Relaxed structures from a DFT study of an O vacancy near the interface of Al2O3 on Si(001)

They can include metastable forms and reference structures, such as a clean host or a free molecule. Learned potentials proposed many of the starting structures, and made any amorphous part.

A periodic cell (Al54H4O92Si104), relaxed in r2SCAN:
254
Lattice="10.8885 0 0 0 10.8885 0 0.0498 0.3116 31.9149" pbc="T T T"
O 1.448 4.236 0.098
O 4.057 7.065 0.11
Si 6.017 10.437 0.469
Si 8.393 2.586 0.553
Si 0.258 5.309 0.566
Si 5.106 5.882 0.569
Si 7.744 8.763 0.629
Si 10.729 0.457 0.679
Si 2.572 3.183 0.719
Si 3.071 8.238 0.708
Si 6.879 1.339 1.832
Si 1.408 6.97 1.828
Si 6.814 6.971 1.836
Si 9.57 4.177 1.887
Si 9.509 9.704 1.863
Si 1.443 1.553 1.984
Si 4.102 4.33 2.025
Si 4.329 9.682 1.986
Si 2.858 0.15 3.235
Si 5.531 2.833 3.162
Si 8.211 5.598 3.17
Si 0.045 8.326 3.171
Si 8.219 0.138 3.337
Si 0.011 2.864 3.331
Si 2.713 5.663 3.338
Si 5.554 8.274 3.366
Si 6.864 4.222 4.549
Si 4.167 1.536 4.603
Si 9.568 6.967 4.561
Si 1.427 9.68 4.553
Si 9.569 1.505 4.681
Si 1.383 4.253 4.657
Si 4.12 6.969 4.678
Si 6.893 9.647 4.7
Si 0.079 0.134 5.962
Si 5.502 0.16 5.989
Si 2.779 2.879 5.966
Si 8.201 2.896 5.981
Si 0.024 5.623 5.978
Si 5.501 5.569 5.952
Si 2.757 8.344 5.982
Si 8.255 8.291 6.011
Si 1.419 1.507 7.331
Si 4.138 4.236 7.322
Si 9.564 4.253 7.341
Si 6.856 6.931 7.335
Si 1.405 6.974 7.341
Si 4.121 9.691 7.343
Si 9.615 9.677 7.338
Si 6.856 1.527 7.353
Si 2.762 0.149 8.706
Si 8.242 0.154 8.687
Si 0.041 2.871 8.684
Si 5.483 2.892 8.693
Si 2.783 5.6 8.679
Si 8.214 5.597 8.712
Si 0.062 8.334 8.707
Si 5.491 8.313 8.684
Si 4.125 1.521 10.031
Si 1.409 4.24 10.028
Si 9.573 6.991 10.046
Si 6.871 9.677 10.035
Si 9.576 1.515 10.083
Si 6.851 4.237 10.061
Si 4.141 6.95 10.064
Si 1.401 9.684 10.087
Si 5.523 0.188 11.36
Si 2.752 2.857 11.382
Si 8.177 2.865 11.433
Si 0.049 5.623 11.364
Si 5.54 5.62 11.434
Si 2.766 8.304 11.417
Si 8.216 8.329 11.431
Si 0.035 0.147 11.466
Si 4.17 4.185 12.687
Si 9.537 4.303 12.697
Si 4.18 9.704 12.671
Si 1.406 1.527 12.799
Si 6.828 1.495 12.834
Si 1.385 6.942 12.776
Si 6.905 6.976 12.845
Si 9.526 9.69 12.842
Si 10.84 2.948 14.036
Si 2.829 5.527 13.996
Si 5.527 8.433 14.089
Si 2.851 11.007 14.067
Si 5.45 2.876 14.172
Si 8.271 5.581 14.221
Si 10.879 8.284 14.159
Si 8.15 0.155 14.262
Si 4.153 6.982 15.248
Si 1.438 4.197 15.337
Si 1.434 9.678 15.37
Si 9.497 1.668 15.502
Si 6.831 4.211 15.543
Si 4.09 1.496 15.57
Si 9.595 6.952 15.674
Si 6.765 9.694 15.7
Si 0.445 0.606 16.406
Si 2.123 2.295 16.561
Si 5.688 5.923 16.644
Si 2.672 8.137 16.607
Si 0.515 5.806 16.728
Si 7.974 2.741 17.037
Si 7.971 8.117 17.011
Si 5.598 0.448 17.073
O 1.571 7.014 17.145
O 6.85 6.924 17.296
O 6.98 1.394 17.503
H 0.122 0.37 17.847
H 4.881 5.384 17.754
O 3.6 8.706 17.789
O 2.063 2.364 18.231
O 0.435 5.026 18.164
O 8.523 8.794 18.366
O 8.333 3.338 18.474
O 5.185 0.4 18.703
O 1.497 10.012 19.245
Al 1.6 0.832 19.282
Al 0.987 3.589 19.27
Al 7.029 0.917 19.387
Al 3.717 8.24 19.444
O 8.776 0.63 19.647
O 2.428 4.633 19.649
O 5.42 7.587 19.607
Al 1.116 6.041 19.708
O 5.39 4.71 19.786
O 0.369 1.98 19.876
O 7.934 5.593 19.879
Al 8.626 9.652 19.913
Al 6.265 6.134 20.048
O 2.225 7.455 19.975
O 10.666 7.238 20.072
Al 7.701 3.751 20.151
O 6.589 2.315 20.305
Al 0.843 8.791 20.33
O 6.873 10.187 20.27
Al 4.461 11.082 20.38
O 2.922 1.041 20.46
Al 3.894 4.439 20.547
O 0.14 4.686 20.479
Al 9.11 6.656 20.711
O 4.271 9.392 20.674
Al 9.84 1.473 20.79
O 10.164 9.717 20.789
Al 6.017 8.724 20.919
O 8.025 8.125 21.018
O 9.097 3.074 21.204
O 4.15 3.052 21.606
O 6.137 6.586 21.8
O 5.214 0.738 21.907
Al 2.86 1.898 22.002
O 3.444 5.524 21.968
Al 5.863 2.509 22.052
O 6.963 4.044 22.055
Al 10.393 4.43 22.068
O 1.347 9.197 22.075
O 1.553 3.141 22.276
O 9.085 5.706 22.255
O 10.491 0.862 22.371
Al 10.575 9.882 22.565
O 6.212 9.122 22.694
Al 4.675 6.474 22.762
O 7.375 1.644 22.899
Al 2.209 4.666 22.907
O 0.741 5.582 22.89
Al 8.073 8.414 22.855
Al 6.642 10.916 22.899
Al 8.331 3.102 23.011
O 9.872 8.159 22.951
Al 7.202 5.554 23.123
O 2.12 0.956 23.278
O 3.963 7.943 23.292
O 8.339 10.178 23.251
Al 0.546 2.042 23.437
O 10.098 3.266 23.439
Al 2.404 8.74 23.373
Al 10.774 6.865 23.727
O 5.305 2.734 23.933
O 5.492 5.548 23.982
O 7.606 7.143 23.999
O 7.924 4.321 24.337
Al 4.885 9.192 24.338
O 2.974 4.158 24.384
O 1.278 7.837 24.411
O 10.708 10.081 24.475
O 5.733 10.811 24.493
O 3.147 9.866 24.56
Al 4.738 4.195 24.697
Al 9.019 10.459 24.861
Al 2.224 0.529 25.039
Al 5.135 1.439 25.081
O 1.066 2.12 25.204
O 10.233 6.088 25.216
O 3.494 1.617 25.648
Al 8.837 5.06 25.611
Al 7.304 7.67 25.697
O 5.612 8.279 25.686
Al 0.715 8.943 25.674
Al 2.357 3.212 25.85
O 8.436 9.071 25.76
O 8.592 0.76 26.062
O 1.312 10.474 26.402
O 4.469 4.254 26.455
O 7.74 6.116 26.507
O 5.919 2.015 26.556
O 1.855 4.924 26.604
O 9.881 4.267 26.816
Al 0.286 5.806 26.798
Al 3.502 5.845 27.02
O 0.449 7.702 26.952
Al 7.416 1.4 27.156
Al 8.164 9.695 27.446
Al 5.162 8 27.523
O 2.705 2.876 27.674
Al 4.747 2.865 27.657
O 7.178 8.266 27.688
Al 0.384 10.978 27.818
O 9.899 9.811 27.953
Al 9.676 3.075 28.055
O 7.992 2.65 28.21
O 7.053 10.904 28.175
Al 7.606 6.597 28.273
O 10.601 1.606 28.395
O 4.678 9.387 28.409
O 5.775 6.552 28.532
Al 10.587 8.199 28.498
O 0.491 5.428 28.613
O 4.43 1.363 28.748
Al 1.875 4.293 28.697
O 9.325 7.059 28.747
O 3.34 5.254 28.836
Al 2.71 1.623 28.949
O 1.817 11.018 28.932
O 5.615 3.759 28.955
Al 5.434 10.752 29.095
O 8.036 5.178 29.288
Al 7.282 3.636 29.544
Al 4.973 5.347 29.492
O 10 3.62 29.716
Al 9.84 5.503 29.655
O 1.673 2.812 29.85
O 0.643 8.651 29.8
Al 10.913 2.17 30.213
Al 1.474 9.989 30.357
O 5.725 10.932 30.813
O 0.472 0.482 31.04
O 5.501 5.416 31.121
O 7.57 3.14 31.152
O 10.347 6.076 31.208
H 8.216 8.692 31.161
O 2.662 9.602 31.494
H 3.424 2.859 31.553
O 9.827 2.013 31.889

A periodic cell (Al54H4O92Si104, charge +1, net moment 1 μB), relaxed in r2SCAN:
254
Lattice="10.8885 0 0 0 10.8885 0 0.0498 0.3116 31.9149" pbc="T T T"
O 1.485 4.261 0.007
O 4.071 7.095 0.09
Si 0.281 5.322 0.525
Si 5.136 5.921 0.54
Si 6.03 10.45 0.522
Si 8.397 2.591 0.561
Si 7.753 8.775 0.642
Si 10.721 0.433 0.699
Si 2.59 3.205 0.692
Si 3.088 8.262 0.708
Si 1.419 6.981 1.808
Si 6.829 6.98 1.842
Si 6.893 1.354 1.855
Si 9.599 4.184 1.865
Si 9.511 9.698 1.892
Si 1.458 1.56 1.954
Si 4.126 4.351 1.989
Si 4.337 9.687 2.01
Si 2.861 0.163 3.236
Si 5.533 2.849 3.16
Si 8.23 5.597 3.161
Si 0.057 8.32 3.176
Si 0.029 2.866 3.317
Si 2.73 5.671 3.317
Si 8.228 0.144 3.357
Si 5.565 8.272 3.379
Si 6.877 4.227 4.546
Si 4.173 1.545 4.603
Si 1.401 4.257 4.643
Si 9.578 6.964 4.564
Si 1.434 9.684 4.553
Si 9.587 1.513 4.683
Si 4.125 6.968 4.68
Si 6.899 9.649 4.712
Si 0.087 0.134 5.966
Si 5.503 0.163 5.992
Si 2.785 2.882 5.967
Si 8.208 2.897 5.981
Si 0.035 5.617 5.975
Si 5.509 5.567 5.952
Si 2.762 8.345 5.983
Si 8.262 8.288 6.016
Si 1.426 1.506 7.334
Si 4.146 4.232 7.325
Si 9.571 4.251 7.343
Si 6.86 6.928 7.338
Si 1.41 6.972 7.341
Si 4.124 9.69 7.347
Si 9.621 9.675 7.342
Si 6.863 1.526 7.354
Si 2.764 0.145 8.712
Si 8.245 0.148 8.689
Si 0.042 2.865 8.687
Si 5.487 2.886 8.698
Si 2.787 5.595 8.68
Si 8.217 5.592 8.716
Si 0.065 8.328 8.712
Si 5.492 8.308 8.686
Si 4.128 1.515 10.038
Si 1.409 4.234 10.029
Si 6.873 9.67 10.036
Si 9.578 1.507 10.087
Si 6.855 4.229 10.069
Si 4.141 6.942 10.066
Si 9.573 6.985 10.052
Si 1.402 9.678 10.094
Si 5.525 0.176 11.364
Si 2.746 2.849 11.385
Si 8.181 2.854 11.441
Si 0.047 5.613 11.37
Si 5.538 5.608 11.44
Si 2.763 8.291 11.42
Si 8.212 8.32 11.437
Si 0.031 0.138 11.475
Si 4.16 4.176 12.693
Si 9.54 4.291 12.71
Si 4.182 9.685 12.67
Si 1.401 1.52 12.809
Si 6.832 1.479 12.837
Si 1.379 6.932 12.784
Si 6.902 6.963 12.852
Si 9.52 9.679 12.852
Si 2.819 5.516 14.008
Si 10.837 2.939 14.061
Si 5.52 8.414 14.098
Si 2.847 10.984 14.056
Si 5.444 2.855 14.162
Si 8.267 5.568 14.229
Si 10.867 8.269 14.17
Si 8.148 0.141 14.28
Si 4.138 6.972 15.263
Si 1.438 4.191 15.365
Si 1.424 9.67 15.367
Si 9.488 1.658 15.529
Si 6.814 4.192 15.533
Si 4.091 1.464 15.552
Si 9.585 6.935 15.694
Si 6.757 9.668 15.712
Si 0.455 0.607 16.41
Si 2.155 2.281 16.562
Si 5.668 5.894 16.646
Si 2.656 8.136 16.617
Si 0.509 5.8 16.76
Si 7.929 2.725 17.039
Si 7.947 8.085 17.032
Si 5.575 0.411 17.079
O 1.563 7.011 17.183
O 6.83 6.886 17.32
O 6.937 1.379 17.51
H 0.151 0.326 17.844
H 4.867 5.35 17.762
O 3.577 8.728 17.796
O 2.193 2.347 18.233
O 0.422 5.027 18.211
O 8.473 8.745 18.411
O 8.238 3.338 18.483
O 5.183 0.346 18.731
Al 1.083 3.609 19.227
Al 1.599 0.842 19.262
O 1.486 10.016 19.269
Al 6.989 0.888 19.393
Al 3.708 8.265 19.447
O 8.75 0.609 19.592
O 2.523 4.667 19.564
O 5.41 7.62 19.59
O 0.333 2.046 19.673
Al 1.16 6.032 19.729
O 5.462 4.667 19.834
O 7.912 5.618 19.864
Al 8.61 9.649 19.924
Al 6.251 6.167 19.995
O 2.233 7.464 20.002
Al 7.564 3.781 20.128
O 10.678 7.187 20.086
O 6.551 2.273 20.337
Al 0.832 8.767 20.319
O 6.872 10.183 20.365
Al 4.429 11.066 20.406
O 2.889 1.03 20.49
Al 9.805 1.613 20.599
Al 3.919 4.415 20.552
O 0.323 4.648 20.585
Al 9.096 6.656 20.685
O 4.256 9.375 20.728
O 10.14 9.616 20.786
Al 6.002 8.696 20.978
O 8.033 8.114 21.074
O 9.04 3.146 21.151
O 4.13 3.036 21.63
O 6.079 6.609 21.769
O 5.162 0.721 21.952
O 10.58 0.927 22.025
O 3.392 5.491 21.985
Al 2.861 1.845 22.059
Al 5.831 2.48 22.068
O 6.911 4.041 22.074
Al 10.382 4.43 22.099
O 1.36 9.209 22.069
O 9.076 5.72 22.232
O 1.549 3.033 22.392
Al 10.631 10.028 22.484
Al 4.63 6.458 22.743
O 6.183 9.103 22.769
O 7.333 1.644 22.925
Al 2.158 4.603 22.938
Al 8.158 8.459 22.863
Al 6.607 10.907 22.923
Al 8.299 3.096 22.972
O 0.695 5.553 23.042
Al 7.204 5.562 23.08
O 9.942 8.3 23.14
O 2.218 0.798 23.321
O 3.961 7.95 23.333
O 8.286 10.207 23.303
Al 0.423 1.843 23.44
O 10.047 3.172 23.416
Al 2.4 8.767 23.36
Al 10.822 6.94 23.863
O 7.627 7.146 23.931
O 5.278 2.694 23.976
O 5.479 5.568 23.982
O 10.738 10.773 24.215
O 7.953 4.355 24.317
O 2.998 4.123 24.397
Al 4.961 9.113 24.372
O 1.352 7.856 24.471
O 5.64 10.778 24.527
Al 4.75 4.184 24.678
Al 9.131 10.457 24.845
O 3.067 9.64 24.882
Al 2.079 0.523 25.079
Al 5.049 1.406 25.117
O 1.036 2.104 25.216
O 10.248 6.186 25.361
Al 8.891 5.054 25.598
Al 7.419 7.641 25.592
O 3.418 1.566 25.722
O 8.531 9.024 25.749
Al 2.309 3.186 25.836
O 5.713 8.252 25.794
Al 1.718 8.707 25.971
O 8.593 0.571 26.236
O 1.271 10.385 26.408
O 4.508 4.263 26.462
O 1.85 4.922 26.49
O 7.747 6.122 26.456
O 5.889 1.978 26.575
O 9.899 4.237 26.822
Al 0.307 5.772 26.914
Al 3.423 5.628 27.012
O 0.951 7.603 27.14
Al 7.383 1.381 27.2
Al 8.289 9.788 27.405
Al 5.57 8.202 27.645
O 2.724 2.907 27.748
Al 4.751 2.853 27.69
Al 0.374 10.912 27.822
O 7.378 8.32 27.882
Al 9.699 3.015 28.029
O 9.977 9.705 28.008
O 7.989 2.675 28.183
Al 7.745 6.574 28.191
O 7.06 10.895 28.234
O 5.756 6.559 28.32
O 10.6 1.544 28.393
O 9.594 6.829 28.41
O 4.712 9.418 28.437
Al 10.748 8.132 28.485
O 0.608 5.244 28.674
O 4.435 1.36 28.781
O 3.368 5.279 28.819
O 5.645 3.794 28.941
Al 1.959 4.188 28.946
O 1.813 10.934 28.927
Al 2.705 1.545 28.957
Al 5.467 10.788 29.168
O 8.053 5.243 29.318
Al 5.039 5.409 29.431
Al 7.318 3.668 29.55
Al 9.914 5.411 29.63
O 9.969 3.551 29.705
O 1.671 2.678 29.928
O 0.639 8.559 29.902
Al 10.866 2.09 30.239
Al 1.443 9.941 30.398
O 5.726 10.959 30.866
O 0.419 0.417 31.04
O 5.563 5.539 31.044
O 7.578 3.161 31.152
O 10.358 6.069 31.155
H 8.215 8.719 31.164
H 3.468 2.905 31.527
O 2.696 9.63 31.483
O 9.818 1.988 31.884

A periodic cell (Al54H4O92Si104), relaxed in r2SCAN:
254
Lattice="10.8885 0 0 0 10.8885 0 0.0498 0.3116 31.9149" pbc="T T T"
O 1.433 4.219 0.078
O 4.041 7.093 0.108
Si 8.38 2.579 0.549
Si 5.104 5.91 0.526
Si 6.017 10.429 0.514
Si 0.243 5.294 0.552
Si 7.743 8.757 0.644
Si 10.714 0.453 0.672
Si 2.561 3.173 0.707
Si 3.054 8.257 0.718
Si 6.88 1.338 1.848
Si 1.395 6.962 1.814
Si 6.806 6.963 1.836
Si 9.563 4.164 1.886
Si 9.511 9.696 1.868
Si 1.434 1.543 1.977
Si 4.11 4.331 1.98
Si 4.32 9.675 2.01
Si 2.846 0.147 3.244
Si 5.521 2.835 3.154
Si 8.203 5.587 3.168
Si 0.04 8.313 3.172
Si 8.221 0.129 3.344
Si 0.007 2.853 3.331
Si 2.717 5.653 3.313
Si 5.549 8.259 3.376
Si 6.857 4.212 4.55
Si 4.161 1.534 4.602
Si 1.387 4.245 4.646
Si 9.561 6.956 4.561
Si 1.42 9.667 4.557
Si 9.569 1.495 4.688
Si 4.111 6.951 4.677
Si 6.89 9.636 4.704
Si 0.075 0.12 5.969
Si 5.495 0.151 5.988
Si 2.773 2.871 5.968
Si 8.194 2.883 5.982
Si 0.022 5.61 5.973
Si 5.494 5.554 5.955
Si 2.751 8.329 5.983
Si 8.25 8.278 6.015
Si 1.416 1.494 7.334
Si 4.134 4.221 7.329
Si 9.561 4.24 7.34
Si 6.85 6.916 7.338
Si 1.399 6.96 7.343
Si 4.116 9.678 7.343
Si 9.61 9.662 7.344
Si 6.851 1.513 7.356
Si 2.757 0.133 8.71
Si 8.236 0.138 8.691
Si 0.034 2.855 8.686
Si 5.478 2.875 8.7
Si 2.777 5.584 8.682
Si 8.209 5.581 8.715
Si 0.057 8.318 8.714
Si 5.484 8.298 8.686
Si 4.12 1.503 10.039
Si 1.402 4.223 10.031
Si 6.866 9.659 10.038
Si 9.571 1.498 10.087
Si 6.848 4.219 10.069
Si 4.135 6.932 10.067
Si 9.566 6.973 10.053
Si 1.396 9.668 10.095
Si 5.52 0.167 11.365
Si 2.741 2.839 11.386
Si 8.175 2.845 11.442
Si 0.041 5.603 11.371
Si 5.533 5.6 11.441
Si 2.759 8.282 11.422
Si 8.208 8.31 11.438
Si 0.027 0.129 11.475
Si 4.157 4.166 12.694
Si 9.536 4.28 12.711
Si 4.179 9.676 12.673
Si 1.399 1.51 12.809
Si 6.827 1.47 12.839
Si 1.376 6.922 12.784
Si 6.899 6.954 12.854
Si 9.516 9.671 12.853
Si 2.816 5.506 14.009
Si 10.836 2.929 14.061
Si 5.521 8.409 14.102
Si 2.847 10.978 14.059
Si 5.441 2.847 14.166
Si 8.265 5.558 14.23
Si 10.868 8.262 14.168
Si 8.144 11.022 14.281
Si 4.139 6.962 15.26
Si 1.435 4.18 15.366
Si 1.424 9.664 15.367
Si 9.487 1.648 15.527
Si 6.815 4.182 15.536
Si 4.09 1.457 15.558
Si 9.587 6.929 15.689
Si 6.755 9.667 15.72
Si 0.45 0.595 16.415
Si 2.151 2.271 16.57
Si 5.672 5.888 16.644
Si 2.66 8.129 16.614
Si 0.509 5.793 16.759
Si 7.937 2.716 17.046
Si 7.957 8.082 17.03
Si 5.576 0.413 17.095
O 1.563 7.006 17.166
O 6.839 6.882 17.298
O 6.945 1.372 17.513
H 0.138 0.305 17.844
H 4.875 5.346 17.761
O 3.586 8.717 17.788
O 2.195 2.341 18.235
O 0.42 5.022 18.204
O 8.497 8.74 18.4
O 8.264 3.339 18.478
O 5.178 0.355 18.735
Al 1.066 3.611 19.238
Al 1.605 0.837 19.277
O 1.498 10.012 19.262
Al 7.003 0.877 19.409
Al 3.728 8.259 19.445
O 8.764 0.602 19.596
O 2.508 4.661 19.572
O 5.43 7.618 19.573
O 0.333 2.039 19.668
Al 1.163 6.032 19.743
O 5.432 4.683 19.822
O 7.919 5.612 19.855
Al 8.63 9.632 19.929
Al 6.256 6.157 20.001
O 2.247 7.46 19.991
Al 7.605 3.774 20.144
O 10.689 7.19 20.085
O 6.567 2.281 20.324
Al 0.851 8.768 20.334
O 6.889 10.159 20.332
Al 4.429 11.07 20.422
O 2.885 1.029 20.503
Al 9.818 1.598 20.614
Al 3.908 4.414 20.56
O 0.295 4.655 20.576
Al 9.114 6.633 20.695
O 4.274 9.374 20.714
O 10.165 9.619 20.784
Al 6.018 8.684 20.979
O 8.07 8.106 21.078
O 9.059 3.13 21.155
O 4.129 3.023 21.616
O 6.094 6.63 21.757
O 5.205 0.719 21.936
O 10.605 0.923 22.026
O 3.403 5.484 21.988
Al 2.823 1.878 22.058
Al 5.839 2.491 22.069
O 6.925 4.05 22.052
Al 10.422 4.423 22.13
O 1.377 9.203 22.082
O 9.081 5.691 22.228
O 1.535 3.084 22.388
Al 10.644 10.026 22.495
Al 4.646 6.458 22.733
O 6.217 9.118 22.752
O 7.352 1.659 22.916
Al 8.19 8.449 22.877
Al 6.652 10.916 22.913
Al 8.317 3.106 22.973
Al 2.17 4.629 22.965
O 0.712 5.585 23.039
Al 7.22 5.567 23.088
O 9.978 8.297 23.149
O 2.177 0.844 23.314
O 3.984 7.952 23.272
O 8.339 10.216 23.255
O 10.063 3.158 23.435
Al 2.425 8.762 23.38
Al 0.429 1.799 23.492
Al 10.877 6.973 23.909
O 7.651 7.144 23.948
O 5.282 2.732 23.956
O 5.497 5.564 23.956
O 10.75 10.809 24.224
O 7.949 4.347 24.311
Al 4.972 9.151 24.319
O 2.985 4.149 24.433
O 1.419 7.853 24.52
O 5.723 10.806 24.512
Al 4.755 4.214 24.703
O 3.183 9.713 24.746
Al 9.141 10.48 24.828
Al 2.14 0.436 25.075
Al 5.086 1.421 25.083
O 1.05 2.049 25.271
O 10.254 6.147 25.34
Al 8.869 5.058 25.596
Al 7.426 7.672 25.627
O 3.451 1.548 25.658
O 5.718 8.275 25.714
O 8.569 9.042 25.703
Al 2.339 3.136 25.839
Al 1.961 8.456 26.131
O 8.562 0.595 26.195
O 1.416 10.236 26.421
O 4.519 4.356 26.464
O 7.752 6.126 26.467
O 5.891 2.023 26.551
O 1.827 4.833 26.629
O 9.866 4.231 26.818
Al 0.275 5.745 26.906
Al 3.399 5.839 26.944
Al 7.366 1.389 27.184
O 0.798 7.53 27.153
Al 8.281 9.802 27.359
Al 5.455 8.188 27.548
O 2.812 2.867 27.685
Al 4.76 2.911 27.662
O 7.318 8.334 27.73
Al 0.441 10.892 27.753
Al 9.681 3.001 28.02
O 9.973 9.747 27.964
O 7.972 2.661 28.188
Al 7.683 6.603 28.21
O 7.07 10.904 28.223
O 10.636 1.545 28.333
O 5.765 6.601 28.355
O 4.712 9.439 28.415
Al 10.68 8.155 28.487
O 9.46 6.93 28.574
Al 1.938 4.247 28.687
O 0.514 5.272 28.678
O 4.483 1.386 28.792
O 3.346 5.333 28.763
Al 2.752 1.584 28.949
O 5.628 3.816 28.94
O 1.846 10.98 28.923
Al 5.479 10.792 29.145
O 8.015 5.225 29.308
Al 4.995 5.426 29.4
Al 7.295 3.659 29.544
Al 9.853 5.428 29.645
O 9.932 3.534 29.702
O 1.681 2.769 29.816
O 0.628 8.618 29.867
Al 10.915 2.122 30.173
Al 1.456 9.979 30.369
O 5.725 10.929 30.861
O 0.455 0.477 31.027
O 5.508 5.536 31.03
O 7.542 3.163 31.161
O 10.314 6.04 31.194
H 8.201 8.697 31.168
H 3.403 2.842 31.537
O 2.656 9.634 31.509
O 9.802 1.994 31.886
